SevenNet-0 (machine-learned potential) run on Bi1 Sb2 Sc1 Se3 Te3, Sn at the Sb position (Sn_Sb) (next to 2 Se and 4 Te) in a sheet, 1 in 4 finished: substitution energy E_sub = -0.33 eV
DFT-PBE run on F9 Lu1 Sc2 (#65), Al at the Sc position (Al_Sc), 1 in 4 finished: substitution energy E_sub = 2.24 eV
AM05 run on Ge1 Si1 W1 (#129), As at the Si position (As_Si), 1 in 8 (remark: doubtful: it includes the strain energy of another functional's geometry) finished: substitution energy E_sub = 1.08 eV
DFT (LDA) run on hafnium indium carbide MAX phase (#194), O at the C position (O_C), 1 in 8 finished: substitution energy E_sub = -3.45 eV
PBE+D3 run on In7 Te10 (#155), Sb at the Te position (Sb_Te) (site 2 of 5), 1 in 20 (remark: doubtful: it includes the strain energy of another functional's geometry) finished: substitution energy E_sub = 0.88 eV
DFT-PBE run on B2 N1 P1 (#160), Ge at the B position (Ge_B) (next to 1 N), 1 in 26 (remark: doubtful: it includes the strain energy of another functional's geometry) finished: substitution energy E_sub = 5.77 eV
PBE+D3(BJ) run on S4 Se2 Sn2 Zr1 (#156), Nb at the Zr position (Nb_Zr), 1 in 4 finished: substitution energy E_sub = 1.96 eV
SevenNet-l3i5 (machine-learned potential) run on C1 N1 Ti2 (#166), O at the C position (O_C), 1 in 7 finished: substitution energy E_sub = -3.50 eV
DFT-PBEsol run on scheelite hafnium germanate, N at the O position (N_O), 1 in 16 finished: substitution energy E_sub = 4.82 eV
DFT-r2SCAN run on GaAlAs2 (P3m1), Zn substituting for Al (site 3 of 3), 1 in 9 finished: substitution energy E_sub = 1.29 eV
SevenNet-0 (machine-learned potential) run on Ba2 O6 Sn1 Ti1 (#25), F at the O position (F_O) (site 5 of 5), 1 in 24 finished: substitution energy E_sub = -0.94 eV
DFT (LDA) run on hexagonal Li3P (P63/mmc), Sn substituting for P, under +2% of biaxial strain in the (0001) plane, 1 in 18 (remark: doubtful: it includes the strain energy of another functional's geometry) finished: substitution energy E_sub = 2.18 eV